Computed values

hydroxylated α-Al2O3(0001), with 15.3 bridging OH per nm², O atom (in CH3O3S, which has no bond to the surface; bonded to S; accepting 2 H bonds from O) of reacted MeSO3H (split into CH3O3S (with no bond to the surface) and H (on O)), coverage 0.73 per nm²; PBEsol ΔSCF on r2SCAN+rVV10 geometries (remark: not checked against measurements; other products may be lower); O 1s BE shift (ref. S-bonded O in MeSO3H gas) -2.28 eV
Ir/Ir via interface, fcc (111) on both sides, with 6.9 F atoms/nm² at the interface, stack order bottom → top, close-packed atomic rows parallel, both electrodes aligned; r²SCAN (remark: an idealized interface; a lower structure may exist); Bader charge per area on the F (positive = electron loss) -4.3 e/nm²
rock salt Al0.67Sc0.33N with Si on 12.5% of the cation sites and compensating vacancies on 4.17% of the cation sites, stress-free, one quasi-random Al24Sc16Si6N48 cell; r2SCAN+rVV10 (remark: this method missed its lab check); energy relative to the wurtzite phase 159.8 meV per formula unit
TaCl5 adsorbed on Ru(0001), with a quarter layer of O in hcp hollows (2×2), coverage 0.99 per nm², intact; vdW-DF2; shortest Ta(adsorbate)-O(surface) bond length 2.03 Å
gas-phase dissociation SiH2(NHtBu)⁻ → SiH2⁻ + NHtBu; ωB97M-V//ωB97X-D3(BJ) (remark: not checked against measurements); energy change on dissociation at 0 K 3.31 eV
η2-CuAl in C2/m, (100) top surface, current along [010], single crystal with fully diffuse surfaces; r2SCAN + a Boltzmann size-effect model (remark: not checked against measurements; its bulk resistivity comes from a calculation that missed its lab check); ρ_film (5 nm, 295 K) 15.1 μΩ cm; ρ_film (10 nm, 295 K) 9.79 μΩ cm; ρ_film (20 nm, 295 K) 6.88 μΩ cm
adsorbate-free Si(001)-(2×1), reaction SiHCl3(g) → SiCl3* + H* (dissociative adsorption) at neighbouring atoms of two dimers in one row (bare Ge and bare Ge), 2.36 nm² surface cell; transition-state theory on HSE06-D3(BJ)//r2SCAN+rVV10 (remark: r2SCAN+rVV10 missed its lab check on barriers; a state with two lone dangling bonds may have a lower, spin-polarized form); log10 of the reaction rate per free site in s⁻¹ from the gas at 1 Torr and 400 °C 1.5; log10 of the reaction rate per free site in s⁻¹ from the gas at 1 Torr and 600 °C 1.5; log10 of the reaction rate per free site in s⁻¹ from the gas at 1 Torr and 800 °C 1.5; log10 of the reaction rate per free site in s⁻¹ from the gas at 1 Torr and 1000 °C 1.6; log10 k_ads→TS (k in s⁻¹) at 400 °C 8.0; log10 k_ads→TS (k in s⁻¹) at 600 °C 8.9
W(110) with 3.5 F/nm² on the terrace, etch step *WOF3 + *F → WOF4(g) (the W is an adatom, and takes F from the terrace), 1.13 nm² surface cell; r2SCAN+rVV10 (remark: not checked against measurements); E_rxn to the isolated products 4.26 eV; ΔEr for forming the adsorbed products, before they desorb 0.72 eV; E_des of the gaseous product 3.54 eV
SiH(CF3)⁺(g) → Si(CF3)⁺(g, rearranged) + H(g); ωB97M-V//ωB97X-D3(BJ) (remark: not checked against measurements); energy change on dissociation at 0 K 0.15 eV
amorphous Si3N4 with 4.3 F and 4.3 NH per nm², tetrakis(dimethylamido)hafnium adsorbed, 1.16 nm² cell; rev-vdW-DF2//r2SCAN+rVV10 (remark: not checked against measurements; one patch of a glass that a learned potential made; the slab has a lower form); energy change on adsorption of the intact molecule (negative if bound) -1.18 eV
low-density a-InGaZnO4 (ρ = 5.53 g/cm³), O atom (bonded to 1 In, 1 Ga and 1 Zn; 3.77 Å from the defect) at an O vacancy holding one H (charge -1; as H on metal; the missing O was bonded to 2 In, 1 Ga and 1 Zn; nearest metals Zn at 1.9 Å, Ga at 2.0 Å, In at 2.6 Å, In at 2.8 Å and Ga at 3.2 Å); r²SCAN (remark: such values missed their lab check; a learned potential made the glass; metals trap two of the electrons, and in HSE06 such forms are almost never as stable as charge +1); nuclear quadrupole coupling constant C_Q of ¹⁷O 5.66 MHz; quadrupole asymmetry parameter η 0.51
the gas-phase ion-pair formation e⁻ + YEtCl2 → YEtCl⁺ (rearranged) + Cl⁻ + e⁻; CCSD(T)//ωB97X-D3(BJ) (remark: not checked against measurements); thermochemical threshold Eth(0 K) 7.78 eV
rutile O2Sn in P4_2/mnm, Nb_Sn, q = +1, defect density 1×10²⁰ cm⁻³, without phonon-carrier scattering, orientational average; HSE06 (partly with r2SCAN force constants) + T-matrix and Boltzmann transport (remark: the same calculation in r2SCAN missed its lab check on dopants that give free carriers; the defect's scattering is probably a little low; the change in the bonds probably reaches beyond the atoms calculated); κL (300 K, boundary MFP 20 nm) 11.2 W m-1 K-1; κL (300 K, boundary MFP 100 nm) 20.8 W m-1 K-1; κL (300 K, boundary MFP 1000 nm) 32.6 W m-1 K-1
diamond cubic Si, Pt_Si-Sn_Si associate, total spin moment of 0 μB in the 0 charge state and 1 μB in the -1 charge state; HISS + one-dimensional multiphonon theory with HSE06 coupling (remark: the spin is unsure; from an extrapolated curve; such values missed their lab check badly, and real capture can be far faster); direct multiphonon-emission cross section for conduction-band electron capture at room temperature, q = 0 1.4e-15 cm²
Ge dangling bond (Ge_3≡Ge•) with added F near the Al2O3/Ge(001) interface, depth 0.3 Å in the Ge, upper (001) face against Al2O3, interface 1; r²SCAN (remark: one site in one model; includes a wider rearrangement of the stack; the site was built around H, so may be tight; a lower structure may be missing; the passivant also bonds to other atoms; not checked against measurements); defect passivation energy with chemical potentials set by F2 molecules (Fermi energy at Ge midgap, negative if exothermic) -3.36 eV; reaction energy for passivation by HF with release of 1/2 H2 (EF at Ge mid-gap, negative = exothermic) -0.54 eV
adsorbed aluminum cluster of 3 atoms on clean MgO(100), putative global minimum, unreacted with the surface; GGA-PBEsol (remark: the same calculation in r2SCAN+rVV10 missed its lab check); island binding energy per atom with respect to well-separated adatoms (> 0 if bound) 0.92 eV; binding energy of one atom to the rest of the adsorbed cluster, relative to an isolated adatom (positive if bound) 1.37 eV; E_form per atom (vs. bulk metal) 1.49 eV; cohesive energy per atom of the adsorbed cluster, including its bonding to the surface, vs. free atoms (positive = bound) 2.32 eV